1. MgGeBi2 [I-42d]: DFT (r2SCAN) lowest Γ-point phonon frequency excluding acoustic modes (imaginary reported as negative) 26.93 1/cm
2. SrCuSeF [P4/nmm, No. 129], +2% [110] uniaxial strain: HISS lowest Γ-point phonon frequency excluding acoustic modes (imaginary reported as negative) 61.05 1/cm